| crystal | space group | case | method | remark | bulk modulus B [GPa] | lab value |
|---|---|---|---|---|---|---|
| V4CrS4 | I4/m | - | PET-OMat-S (machine-learned potential) | - | 117 | - |
| Al4 W1 | I4/m | - | MACE-MPA-0 (machine-learned potential) | doubtful: the cell is unstable against strain in DFT | 165 | - |
| Heusler MnNi2Sb | Fm-3m | - | r²SCAN | - | 149 | - |
| Au1 Pb1 | P6$_3$/mmc | in the AuSn lattice | HSE06 | - | 111 | - |
| B1 Fe6 Si2 | P$\bar{6}$2m | - | r²SCAN | - | 204 | - |
| Au5 Pt1 | P$\bar{6}$2m | - | PET-OMat-S (machine-learned potential) | - | 152 | - |
| MgMnCoPt | F-43m | - | HSE06 | - | 96 | - |
| ordered Li$_3$As$_{0.5}$P$_{0.5}$ | P$\bar{6}$m2 | - | r²SCAN | - | 38 | - |
| Fe3 Nb1 Te4 | P$\bar{4}$3m | - | PET-OMat-S (machine-learned potential) | - | 24 | - |
| Cs3RbSe2 | Ibam | - | SevenNet-0+D3(BJ) (machine-learned potential) | - | 14 | - |
| Ag1 Ti1 | I4$_1$/amd | - | HSE06 | doubtful | 105 | - |
| dicadmium stannate | Fddd | - | SG4 | - | 95 | - |
| wurtzite magnesium monosulfide | - | - | PBEsol | - | 58 | MgS (Fm-3m): bulk modulus 78.9 GPa |
| Al1 Ba2 Ge1 P1 | P2$_1$/m | - | r²SCAN | - | 31 | - |
| In6 Mg1 Sc1 | P4/mmm | - | PET-OMat-S (machine-learned potential) | - | 49 | - |
| Ge1 Ti8 | I4/mmm | - | PET-MAD-S 1.6 (machine-learned potential) | - | 99 | - |
| Ta2Cr | I4/mmm | - | PBEsol | - | 223 | - |
| Cd1 Cu2 S2 Se2 Sn1 | Pc | - | PET-MAD-S 1.6 (machine-learned potential) | - | 63 | - |
| Nb7 Ru1 | I4/mmm | - | GFN1-xTB (tight binding) | - | 118 | - |
| ordered MgS$_{0.25}$Te$_{0.75}$ | R3m | - | r²SCAN | - | 41 | - |
| Pd1 Pt3 Sn2 Y2 | P3m1 | in the Y$_2$Pt$_3$PdGa$_2$ lattice | PET-OMAD-S (machine-learned potential) | - | 190 | - |
| Ge1 Zr5 | P$\bar{6}$2m | - | PBEsol | - | 107 | - |
| Co3 Cu7 | C2/m | - | PET-OMat-S (machine-learned potential) | - | 152 | - |
| Cu1 In2 Na1 Se4 | I$\bar{4}$2m | - | MACE-MPA-0 (machine-learned potential) | - | 39 | - |
| Ga4Bi3N | Pm-3m | - | BEEF-vdW | - | 44 | - |
| PbFe2Cl6 | P-31m | - | MACE-MPA-0 (machine-learned potential) | - | 36 | - |
| chalcopyrite zinc germanium diarsenide | - | under an applied pressure of 0.5 GPa | LDA | - | 78 | - |
| Bi1 O5 Sr2 Tl1 | Immm | - | SevenNet-l3i5 (machine-learned potential) | - | 78 | - |
| ordered HfSn$_{0.5}$Ge$_{0.5}$O$_4$ | Cmmm | in the Hf$_2$TiGeO$_8$ lattice | PBEsol | - | 262 | - |
| Ge2 La3 Pd2 | Immm | - | PET-OMat-S (machine-learned potential) | - | 63 | - |
| ordered Si$_{1.5}$Sn$_{0.5}$C | P3m1 | - | HSE06 | - | 134 | - |
| BeZn3TeS3 | Imm2 | Cm order with 42% unlike pairs | PET-MAD-S 1.6 (machine-learned potential) | - | 69 | - |